DFT results

We ran r2SCAN+U shifted to the HSE06 gap on ZnScCrO4 in Imma and found that its static index of refraction (electronic only) is 2.00, its optical permittivity ε_opt is 4.02, its RI at 589 nm is 2.04, its Δn (long-wavelength limit) is 0.009, its birefringence at 589 nm is 0.010 and its Abbe number (νd) is 37. When KCaBiBr₆ in P-31c, #163 is calculated with r2SCAN+rVV10 shifted to the HSE06 gap, the static index of refraction (electronic only) is 1.92, the optical permittivity ε_opt is 3.69, the RI at 589 nm is 1.99, the Δn (long-wavelength limit) is 0.021, the birefringence at 589 nm is 0.025 and the Abbe number (νd) is 17. We ran r2SCAN shifted to the HSE06 gap on KZrVO5 in C2/c and found that its static index of refraction (electronic only) is 1.96, its optical permittivity ε_opt is 3.86, its RI at 589 nm is 2.02, its Δn (long-wavelength limit) is 0.096, its birefringence at 589 nm is 0.104 and its Abbe number (νd) is 24. When FeSnSbO₆ in P4₂nm, #102 is calculated with r2SCAN+U shifted to the HSE06 gap, the static index of refraction (electronic only) is 2.03, the optical permittivity ε_opt is 4.12, the RI at 589 nm is 2.09, the Δn (long-wavelength limit) is 0.098, the birefringence at 589 nm is 0.100 and the Abbe number (νd) is 24. When Tl₂Sc₂ZrSe₆ in C2/m, #12 is calculated with r2SCAN+rVV10 shifted to the HSE06 gap, the static index of refraction (electronic only) is 2.88, the optical permittivity ε_opt is 8.28, the RI at 589 nm is 3.43, the Δn (long-wavelength limit) is 0.030, the birefringence at 589 nm is 0.125 and the direct absorption edge (α = 1 μm⁻¹) is 2.15 eV. We ran r2SCAN shifted to the HSE06 gap+SOC on Li₆CaI₈ in Fm-3m, #225 and found that its static index of refraction (electronic only) is 1.99, its optical permittivity ε_opt is 3.97, its RI at 589 nm is 2.05, its Abbe number (νd) is 25, its direct absorption edge (α = 1 μm⁻¹) is 4.95 eV and its theoretical onset energy in excess of the band gap Eg is 0.13 eV. We ran r2SCAN shifted to the HSE06 gap on WO₃ in Im-3, #204 and found that its static index of refraction (electronic only) is 2.62, its optical permittivity ε_opt is 6.89, its RI at 589 nm is 2.94, its direct absorption edge (α = 1 μm⁻¹) is 2.84 eV, its theoretical onset energy in excess of the band gap Eg is 0.76 eV and its direct absorption edge (α = 10 μm⁻¹) is 2.90 eV. In the lab, WO3 (P21/c) shows a refractive index of 2.3 and an electronic permittivity of 5 (300 K). When C₅H₈O₇P₂S₂ in C2/c, #15 is calculated with r2SCAN+rVV10 shifted to the HSE06 gap, the static index of refraction (electronic only) is 1.78, the optical permittivity ε_opt is 3.17, the RI at 589 nm is 1.82, the Δn (long-wavelength limit) is 0.230, the birefringence at 589 nm is 0.265 and the Abbe number (νd) is 28. We ran r2SCAN shifted to the HSE06 gap on CaSmCuO₃Cl in P4/nmm, #129 and found that its static index of refraction (electronic only) is 2.09, its optical permittivity ε_opt is 4.35, its RI at 589 nm is 2.19, its Δn (long-wavelength limit) is 0.319, its birefringence at 589 nm is 0.438 and its Abbe number (νd) is 11. We ran r2SCAN+rVV10 shifted to the HSE06 gap on Rb3Pm2HoSe6 in C2/m and found that its static index of refraction (electronic only) is 2.27, its optical permittivity ε_opt is 5.17, its RI at 589 nm is 2.42, its Δn (long-wavelength limit) is 0.117, its birefringence at 589 nm is 0.164 and its Abbe number (νd) is 10. When RbTaN₂ in I-42d, #122 is calculated with r2SCAN shifted to the HSE06 gap, the static index of refraction (electronic only) is 2.25, the optical permittivity ε_opt is 5.06, the RI at 589 nm is 2.38, the Δn (long-wavelength limit) is 0.002, the birefringence at 589 nm is 0.006 and the Abbe number (νd) is 12. We ran r2SCAN shifted to the HSE06 gap on K₃Y₃TcO₈ in R-3m, #166 and found that its static index of refraction (electronic only) is 1.83, its optical permittivity ε_opt is 3.37, its RI at 589 nm is 1.87, its Δn (long-wavelength limit) is 0.119, its birefringence at 589 nm is 0.133 and its Abbe number (νd) is 33. When Tl₂NbI₄Br₂ in C2/m, #12 is calculated with r2SCAN+rVV10 shifted to the HSE06 gap, the static index of refraction (electronic only) is 2.43, the optical permittivity ε_opt is 5.92, the RI at 589 nm is 2.71, the Δn (long-wavelength limit) is 0.095, the birefringence at 589 nm is 0.163 and the direct absorption edge (α = 1 μm⁻¹) is 1.62 eV. When RbIrSbO₆ in P312, #149 is calculated with r2SCAN shifted to the HSE06 gap, the static index of refraction (electronic only) is 2.17, the optical permittivity ε_opt is 4.71, the RI at 589 nm is 2.57, the Δn (long-wavelength limit) is 0.392, the birefringence at 589 nm is 1.016 and the direct absorption edge (α = 1 μm⁻¹) is 1.82 eV. We ran r2SCAN+rVV10 shifted to the HSE06 gap on Rb2SrSn2Te4 in C2/m and found that its static index of refraction (electronic only) is 2.94, its optical permittivity ε_opt is 8.65, its RI at 589 nm is 2.85, its Δn (long-wavelength limit) is 0.727, its birefringence at 589 nm is 0.229 and its direct absorption edge (α = 1 μm⁻¹) is 1.30 eV. We ran r2SCAN+rVV10 shifted to the HSE06 gap on CsTaVS₅ in P-1, #2 and found that its static index of refraction (electronic only) is 2.77, its optical permittivity ε_opt is 7.66, its RI at 589 nm is 3.00, its Δn (long-wavelength limit) is 0.704, its birefringence at 589 nm is 1.123 and its direct absorption edge (α = 1 μm⁻¹) is 1.46 eV. We ran r2SCAN+U shifted to the HSE06 gap on double perovskite La₂NiRuO₆ and found that its static index of refraction (electronic only) is 2.40, its optical permittivity ε_opt is 5.78, its RI at 589 nm is 2.69, its Δn (long-wavelength limit) is 0.082, its birefringence at 589 nm is 0.990 and its direct absorption edge (α = 1 μm⁻¹) is 1.87 eV. When LaTaN₂S in P4mm, #99 is calculated with r2SCAN shifted to the HSE06 gap, the static index of refraction (electronic only) is 2.77, the optical permittivity ε_opt is 7.66, the RI at 589 nm is 3.09, the Δn (long-wavelength limit) is 0.216, the birefringence at 589 nm is 0.422 and the direct absorption edge (α = 1 μm⁻¹) is 2.29 eV. We ran r2SCAN+rVV10 shifted to the HSE06 gap on C11H11FN2OS in P-1 and found that its static index of refraction (electronic only) is 1.76, its optical permittivity ε_opt is 3.09, its RI at 589 nm is 1.80, its Δn (long-wavelength limit) is 0.127, its birefringence at 589 nm is 0.141 and its Abbe number (νd) is 24. We ran r2SCAN shifted to the HSE06 gap on NaGe(CO₃)(PO₄) in P2₁/m, #11 and found that its static index of refraction (electronic only) is 1.58, its optical permittivity ε_opt is 2.51, its RI at 589 nm is 1.59, its Δn (long-wavelength limit) is 0.106, its birefringence at 589 nm is 0.110 and its Abbe number (νd) is 71. When PrNdH₂I₄ in P-6m2, #187 is calculated with r2SCAN+rVV10 shifted to the HSE06 gap, the static index of refraction (electronic only) is 2.29, the optical permittivity ε_opt is 5.25, the RI at 589 nm is 2.40, the Δn (long-wavelength limit) is 0.023, the birefringence at 589 nm is 0.036 and the Abbe number (νd) is 16. When SrNpTiO6 in P-31c is calculated with r2SCAN shifted to the HSE06 gap, the static index of refraction (electronic only) is 2.04, the optical permittivity ε_opt is 4.16, the RI at 589 nm is 2.10, the Δn (long-wavelength limit) is 0.220, the birefringence at 589 nm is 0.247 and the Abbe number (νd) is 26. We ran r2SCAN shifted to the HSE06 gap on Na₂Ba₃(CN₂)₄ in P2₁/c, #14 and found that its static index of refraction (electronic only) is 1.89, its optical permittivity ε_opt is 3.56, its RI at 589 nm is 1.93, its Δn (long-wavelength limit) is 0.194, its birefringence at 589 nm is 0.210 and its Abbe number (νd) is 31. When CsRb2NpO5 in Immm is calculated with r2SCAN shifted to the HSE06 gap, the static index of refraction (electronic only) is 1.85, the optical permittivity ε_opt is 3.43, the RI at 589 nm is 1.91, the Δn (long-wavelength limit) is 0.031, the birefringence at 589 nm is 0.015 and the Abbe number (νd) is 21. When RaFeTeO6 in P312 is calculated with r2SCAN+U shifted to the HSE06 gap, the static index of refraction (electronic only) is 2.16, the optical permittivity ε_opt is 4.68, the RI at 589 nm is 2.03, the Δn (long-wavelength limit) is 0.346, the birefringence at 589 nm is 1.166 and the direct absorption edge (α = 1 μm⁻¹) is 1.52 eV. When SnH₆C₂OSF₂ in P-1, #2 is calculated with r2SCAN+rVV10 shifted to the HSE06 gap, the static index of refraction (electronic only) is 1.69, the optical permittivity ε_opt is 2.87, the RI at 589 nm is 1.72, the Δn (long-wavelength limit) is 0.099, the birefringence at 589 nm is 0.108 and the Abbe number (νd) is 34. When Rb2Ag2PdCl6 in C2/m is calculated with r2SCAN+rVV10 shifted to the HSE06 gap, the static index of refraction (electronic only) is 1.87, the optical permittivity ε_opt is 3.51, the RI at 589 nm is 1.94, the Δn (long-wavelength limit) is 0.175, the birefringence at 589 nm is 0.225 and the Abbe number (νd) is 16. When BaCd₂O₃ in Pmmn, #59 is calculated with r2SCAN shifted to the HSE06 gap, the static index of refraction (electronic only) is 2.10, the optical permittivity ε_opt is 4.41, the RI at 589 nm is 2.21, the Δn (long-wavelength limit) is 0.050, the birefringence at 589 nm is 0.045 and the direct absorption edge (α = 1 μm⁻¹) is 2.53 eV. We ran r2SCAN shifted to the HSE06 gap+SOC on Bi₂Cu₂O₂SeS in P4mm, #99 and found that its static index of refraction (electronic only) is 3.50, its optical permittivity ε_opt is 12.3, its RI at 589 nm is 3.82, its Δn (long-wavelength limit) is 0.184, its birefringence at 589 nm is 0.180 and its direct absorption edge (α = 1 μm⁻¹) is 1.04 eV. When CrVO₄ in C2/m, #12 is calculated with r2SCAN+U shifted to the HSE06 gap, the static index of refraction (electronic only) is 2.44, the optical permittivity ε_opt is 5.94, the RI at 589 nm is 2.64, the Δn (long-wavelength limit) is 0.226, the birefringence at 589 nm is 0.292 and the direct absorption edge (α = 1 μm⁻¹) is 2.64 eV. We ran r2SCAN shifted to the HSE06 gap on CdZn2S3 in Cc and found that its static index of refraction (electronic only) is 2.29, its optical permittivity ε_opt is 5.26, its RI at 589 nm is 2.40, its Δn (long-wavelength limit) is 0.011, its birefringence at 589 nm is 0.014 and its Abbe number (νd) is 14. We ran r2SCAN+U+rVV10 shifted to the HSE06 gap on RbYCoCl₆ in C2, #5 and found that its static index of refraction (electronic only) is 1.67, its optical permittivity ε_opt is 2.79, its RI at 589 nm is 1.69, its Δn (long-wavelength limit) is 0.019, its birefringence at 589 nm is 0.021 and its Abbe number (νd) is 40.